Task: estimate the DFT (PBEsol) result for cubic Fe3PtN in Pm-3m.
Answer: density of states within about 0.2 eV of the Fermi level 0.851 states/eV per atom, spin polarisation near the Fermi level -58.09 % and largest spin moment on one atom 2.352 μB

Q: What does r2SCAN+rVV10 give for Hf2S3Te in P3m1?
A: The formation energy is -1.64 eV per atom.